monoclinic In4As2NP (Cm) by SCAN (remark: doubtful: it includes the strain energy of another functional's geometry) => energy of mixing from In4N3P and In4As3P in the Cm structure 90.21 meV/atom